Simulation summary

LDA run on NiRu2Nb (No. 123), -3.6% equibiaxial strain in (100) finished: DOS within ~0.2 eV of E_F = 0.873 states/eV per atom, Fermi-surface average of v_F = 4.100 10⁵ m/s
GGA-PBEsol run on AuGeBi (P3m1) finished: ΔH_f = 0.05 eV atom⁻¹
GGA-PBEsol run on MgB2Se4 (No. 87), at the lattice parameters of MgB2S4 finished: bulk modulus K = 78 GPa
r2SCAN+SOC run on MgPt2Zr (No. 131) finished: DOS within ~0.4 eV of E_F = 0.571 states/eV per atom